{"formula": "Rh2Cu5", "sg": "C2/c, #15", "xc": "PBEsol", "remark": "without LO-TO splitting", "top zone-centre optical mode [cm-1]": 266}